DFT results

Compound, Space group, System, Theory, Remark, Formation energy with Fermi level in mid gap [eV]
Cu₂MgSiSe₄, "Pmn2₁, No. 31", "V_Cu, in the growth limit that most favours this defect", r²SCAN with HSE06 band edges, -, -0.02
Sr₂CuGaO₃S, "P4/nmm, No. 129", "V_O, Wyckoff position 4f (0.75, 0.25, 0.29), growth conditions most favorable for the defect", r²SCAN with HSE06 band edges, further charges may be stable, 2.66